Computed values

Crystal  Space group  Theory  Bulk modulus B [GPa]
TiSn2Se6 (titanium tin selenide)  C2/m  rVV10  36
intermetallic MnOsAl  P4/nmm  MACE-MPA-0 (machine-learned potential)  214
intermetallic Mg2Pd3In  R-3m  HSE  100
In2Al3P5  I-4m2  PET-MAD-S 1.6 (machine-learned potential)  74